Q: What does r2SCAN meta-GGA give for RhPd₂Bi₄ (space group C2/m, monoclinic)?
A: The unscreened plasma energy of free electrons is 4.89 eV, the least unscreened plasma energy over polarisations is 4.01 eV, the lowest plasmon is 15.55 eV, the plasmonic quality −ε1/ε2 at 633 nm is 0.59, the sunlight absorbed by an opaque piece is 32 % and the daylight through a 10 nm film is 23 %.

Q: What does r2SCAN meta-GGA give for ordered Ti₂Ga₀.₅Al₀.₅ (space group C2/m, monoclinic)?
A: The unscreened plasma energy of free electrons is 3.16 eV, the least unscreened plasma energy over polarisations is 2.27 eV, the lowest plasmon is 16.76 eV, the sunlight absorbed by an opaque piece is 42 %, the daylight through a 10 nm film is 20 % and the width of hyperbolic range is 0.00 eV.

Q: What does r2SCAN meta-GGA give for LaNi₆Ga₆ (space group Immm, orthorhombic)?
A: The unscreened plasma energy of free electrons is 3.55 eV, the least unscreened plasma energy over polarisations is 2.53 eV, the lowest plasmon is 14.76 eV, the plasmonic quality −ε1/ε2 at 633 nm is 0.31, the sunlight absorbed by an opaque piece is 39 % and the daylight through a 10 nm film is 30 %.

Task: estimate the r2SCAN meta-GGA result for CaPd₆Si₄ (space group P-6m2, hexagonal).
Answer: unscreened plasma energy of free electrons 3.74 eV, least unscreened plasma energy over polarisations 3.54 eV, lowest plasmon 17.79 eV, plasmonic quality −ε1/ε2 at 633 nm 0.08, sunlight absorbed by an opaque piece 42 % and daylight through a 10 nm film 31 %

Q: What does r2SCAN meta-GGA give for Y2Pd9Pt (space group P4/mmm)?
A: The unscreened plasma energy of free electrons is 3.55 eV, the least unscreened plasma energy over polarisations is 2.28 eV, the lowest plasmon is 8.49 eV, the plasmonic quality −ε1/ε2 at 633 nm is 0.01, the sunlight absorbed by an opaque piece is 42 % and the daylight through a 10 nm film is 30 %.

Task: estimate the r2SCAN meta-GGA result for Sr₂Ir₃ZnGe₄ (space group P-4m2, tetragonal).
Answer: unscreened plasma energy of free electrons 4.13 eV, least unscreened plasma energy over polarisations 2.53 eV, lowest plasmon 15.43 eV, plasmonic quality −ε1/ε2 at 633 nm 0.67, sunlight absorbed by an opaque piece 37 % and daylight through a 10 nm film 36 %

Q: What does r2SCAN meta-GGA give for La₃Ru₄P₄ (space group Immm, orthorhombic)?
A: The unscreened plasma energy of free electrons is 2.84 eV, the least unscreened plasma energy over polarisations is 1.91 eV, the lowest plasmon is 16.08 eV, the sunlight absorbed by an opaque piece is 48 %, the daylight through a 10 nm film is 25 % and the width of hyperbolic range is 0.00 eV.

Task: estimate the r2SCAN meta-GGA result for Sc₅HfIr₆ (space group Immm, orthorhombic).
Answer: unscreened plasma energy of free electrons 5.15 eV, least unscreened plasma energy over polarisations 3.13 eV, lowest plasmon 13.05 eV, plasmonic quality −ε1/ε2 at 633 nm 0.47, sunlight absorbed by an opaque piece 41 % and daylight through a 10 nm film 41 %

Q: What does r2SCAN meta-GGA give for SrAuSn (space group C2/m, monoclinic)?
A: The unscreened plasma energy of free electrons is 3.82 eV, the least unscreened plasma energy over polarisations is 3.02 eV, the lowest plasmon is 11.59 eV, the sunlight absorbed by an opaque piece is 47 %, the daylight through a 10 nm film is 23 % and the width of hyperbolic range is 0.00 eV.

Q: What does r²SCAN+rVV10 give for BiCu₂Te₂ (space group P6₃/mmc, hexagonal)?
A: The unscreened plasma energy of free electrons is 3.37 eV, the lowest plasmon is 16.23 eV, the sunlight absorbed by an opaque piece is 42 %, the daylight through a 10 nm film is 16 %, the width of hyperbolic range is 0.00 eV and the mean interband ε2 from 800 to 2500 nm is 24.

Task: estimate the r2SCAN meta-GGA result for PdGaSn₃ (space group C2/m, monoclinic).
Answer: unscreened plasma energy of free electrons 4.52 eV, least unscreened plasma energy over polarisations 3.66 eV, lowest plasmon 13.66 eV, plasmonic quality −ε1/ε2 at 633 nm 0.55, sunlight absorbed by an opaque piece 26 % and daylight through a 10 nm film 13 %

Q: What does r2SCAN meta-GGA give for Ca₁₂Rh₅ (space group I4/m, tetragonal)?
A: The unscreened plasma energy of free electrons is 2.24 eV, the least unscreened plasma energy over polarisations is 2.13 eV, the lowest plasmon is 9.43 eV, the plasmonic quality −ε1/ε2 at 633 nm is 0.25, the sunlight absorbed by an opaque piece is 44 % and the daylight through a 10 nm film is 33 %.